First-principles data

* trigonal CsKTeSe (P3m1, no. 156), on the lattice of CsRbTeSe: HSE06 avg. NN distance rNN 3.130 angstrom, mean K-site bond distance (CN = 6) 3.572 angstrom
* orthorhombic SrPdSn4 (Cmcm, no. 63), on the lattice of CaPdSn4: r2SCAN avg. NN distance rNN 2.893 angstrom, mean Sr-site bond distance (CN = 17) 3.660 angstrom
* In6GaAlN8 (P3m1), +2.4% biaxial strain in the (0001) plane, other dimensions held: r2SCAN avg. NN distance rNN 2.037 angstrom, minimum first-shell distance around N 1.901 angstrom, longest center-to-vertex distance in the N coordination polyhedron 2.219 angstrom
* cubic Ag2IrBr6 (Fm-3m, no. 225), on the lattice of K2IrBr6: r2SCAN avg. NN distance rNN 2.730 angstrom, mean Ag-site bond distance (CN = 12) 3.642 angstrom